Simulation summary

AuNiTi$_2$ (P4mm, no. 99), -1.2% biaxial strain in the (100) plane | MACE-MPA-0 (machine-learned potential) | total energy per atom referenced to zero strain 2.254 meV/atom | mean in-plane normal stress in the tension-positive convention -1.966 GPa
GeSi$_3$ (P$\bar{4}$m2, no. 115), +0.75% biaxial strain in the (001) plane | GFN1-xTB (tight binding) | total energy per atom referenced to zero strain 0.970 meV/atom | mean in-plane normal stress in the tension-positive convention 0.915 GPa
2H-SiC (P63mc), -0.8% uniaxial strain along [1-100] | EDIP (force field) | total energy per atom referenced to zero strain 0.804 meV/atom | uniaxial normal stress (compression negative) -3.110 GPa
ZB GaAs, +4.5% uniaxial strain along [001], other dimensions held | GGA-PBEsol | total energy per atom referenced to zero strain 14.99 meV/atom | uniaxial normal stress (compression negative) 4.581 GPa
Zn$_3$Cd$_2$SSe$_4$ (R3m, no. 160), -4.5% biaxial strain in the (11-20) plane, other dimensions held | r2SCAN meta-GGA | total energy per atom referenced to zero strain 47.67 meV/atom | mean in-plane normal stress in the tension-positive convention -7.558 GPa
antiperovskite SnCa$_3$O, +2.25% biaxial strain in the (110) plane, other dimensions held | GGA-PBEsol | total energy per atom referenced to zero strain 9.353 meV/atom | mean in-plane normal stress in the tension-positive convention 3.092 GPa
Pt$_2$SnHfSe$_8$ (P2/m, no. 10), -2.4% uniaxial strain along [100] | MACE-MPA-0+D3(BJ) (machine-learned potential) | total energy per atom referenced to zero strain 2.934 meV/atom | uniaxial normal stress (compression negative) -1.689 GPa
zinc-blende ZnO, -1.2% uniaxial strain along [001] | GGA-PBEsol | total energy per atom referenced to zero strain 0.296 meV/atom | uniaxial normal stress (compression negative) -0.632 GPa
Al$_3$InAs$_4$ (P$\bar{4}$3m, no. 215), -1.6% uniaxial strain along [001] | GFN1-xTB (tight binding) | total energy per atom referenced to zero strain 0.580 meV/atom | uniaxial normal stress (compression negative) -0.481 GPa
Ag$_4$PdSr (P$\bar{6}$m2, no. 187), -3% biaxial strain in the (10-10) plane | PET-OMAD-S (machine-learned potential) | total energy per atom referenced to zero strain 17.83 meV/atom | mean in-plane normal stress in the tension-positive convention -4.897 GPa
Cd3Zn3S2Te4 (Cm), +0.5% biaxial strain in the (001) plane | GGA-PBEsol | total energy per atom referenced to zero strain 0.392 meV/atom | mean in-plane normal stress in the tension-positive convention 0.451 GPa
CdCu$_2$SiSTe$_2$Se (Cm, no. 8), +3.6% shear strain between [100] and [010] | GGA-PBEsol | total energy per atom referenced to zero strain 1.433 meV/atom | shear component of the stress tensor 0.540 GPa